Computed values

Within ωB97M-V/SMD//B3LYP-D4 with 12 explicit outer waters and a learned potential's vibrations, the aqueous conversion of [Pb(C2O4)(OH)(H2O)2]⁻ (square pyramidal, singlet, ligand bound by 2 carboxyl O) to [Pb(C2O4)(OH)]⁻ (trigonal pyramidal, singlet, ligand bound by 2 carboxyl O) (balanced by liquid water; ligand, in any protonation state: oxalate) (remark: not checked against measurements; unsure by about 10 kJ/mol) is found to have a ΔG°(25 °C) of 7.0 kJ mol⁻¹.